DFT results

ε-Ti2N (P42/mnm), +1.2% biaxial strain in the (100) plane
functional: DFT-HSE06
calculated band gap: 0.00 eV

Mn-Cd compound MnCd2 (P4/mmm)
functional: PBEsol+SOC
remark: not the ground state
density of states within about 0.2 eV of the Fermi level: 0.688 states/eV per atom
largest spin moment on one atom: 3.413 μB
largest orbital moment on one atom, in size: 0.004 μB